Simulation summary

rev-vdW-DF2 run on conversion of the ring species cyclo[C(CHCH)CHCHCHCHCH]* to cyclo[C(CHC)CHCHCHCHCH]* with release of H* onto Ru(101̄1) (remark: this method missed its lab check) finished: reaction barrier measured from the adsorbed reactant = 0.38 eV
rev-vdW-DF2 run on dissociation step *CH₂CH(O)CHCH → *CH₂CHO + *C₂H₂ on the (110) facet of Mo (remark: this method missed its lab check; the barrier may be too low, as DFT didn't follow the whole path) finished: reaction barrier measured from the adsorbed reactant = 0.33 eV